According to r²SCAN+rVV10, a free-standing (100) slab of tetragonal (P42/nmc) ZrO$_{2}$ with 8 cation layers (indices for (a, b, c) = (3.6, 3.6, 5.2) Å, 5 H$_{2}$O(ads) per 37 Å² on each side) (remark: not checked against measurements; it may have no barrier to the lower form; only metastable) has an E$_{rel}$ w.r.t. monoclinic P21/c bulk and H$_{2}$O(g) at 0 K of -169.5 meV per cation and an E − E$_{min}$ (E$_{min}$: lowest energy found for this film) of 4 meV per cation.
According to one-shot HSE06 on r²SCAN+rVV10 orbitals and geometries, a free-standing (100) slab of tetragonal (P42/nmc) Hf$_{0.5}$Zr$_{0.5}$O$_{2}$ with 8 cation layers (5 H$_{2}$O adsorbed on each side of the slab per 37 Å² cell, Hf and Zr on alternating planes, indexed to a 3.6 × 3.6 × 5.2 Å bulk cell) (remark: not checked against measurements; it may have no barrier to the lower form; only metastable) has an E$_{rel}$ w.r.t. monoclinic P21/c bulk and H$_{2}$O(g) at 0 K of -43.6 meV per cation.
According to LDA on r²SCAN+rVV10 geometries, a free-standing (101) film of 6 cation layers cut from tetragonal (P42/nmc) HfO2 (indexed on a 3.6 × 3.6 × 5.2 Å cell, with 2 H2O taken up on each face per 45 Å² cell) (remark: not checked against measurements; it may have no barrier to the lower form; only metastable) has an E$_{rel}$ w.r.t. monoclinic P21/c bulk and H$_{2}$O(g) at 0 K of 146.5 meV per cation.